Simulation summary

[r²SCAN+U, scaled to measurement] orthorhombic BiCd2O6P (space group Pnma, orthorhombic): Mn²⁺ luminescence energy from r2SCAN+U = 1.59 eV